{"compound": "C8H23Cl2N3V", "space_group": "Cc", "method": "r²SCAN+rVV10", "spacing between the uppermost valence band and the next one of like spin [eV]": 0.00, "energy separation between the spin-up and spin-down valence-band maxima [eV]": 1.73}
{"compound": "Mn2NiTe2", "space_group": "Ibam", "method": "r²SCAN+rVV10", "spacing between the uppermost valence band and the next one of like spin [eV]": 0.00}
{"compound": "OsCs2S4", "space_group": "P21/m", "method": "r²SCAN+rVV10", "spacing between the uppermost valence band and the next one of like spin [eV]": 0.00}
{"compound": "MgCeRbBr6", "space_group": "P-31c", "method": "r²SCAN+U", "spacing between the uppermost valence band and the next one of like spin [eV]": 0.00, "energy separation between the spin-up and spin-down valence-band maxima [eV]": 1.45}